Calculated properties

the reaction Al(CH3CH(CH2)CH3)(iPr-amd)* → Al(iPr-amd)* + CH3CH(CH2)CH3* on Al/Cu-terminated θ-CuAl2(101) (iPr-amd: N,N'-diisopropylacetamidinate) was studied in harmonic transition-state theory on r2SCAN+rVV10//rev-vdW-DF2 (remark: the same calculation in rev-vdW-DF2 missed its lab check on barriers), where its decadic logarithm of the forward rate coefficient in s⁻¹ at 200 °C equals 6.6, its decadic logarithm of the forward rate coefficient in s⁻¹ at 300 °C equals 7.8, its decadic logarithm of the forward rate coefficient in s⁻¹ at 400 °C equals 8.7 and its base-10 logarithm of the per-site reverse rate constant in s⁻¹ at 300 °C and unit coverages equals 10.1.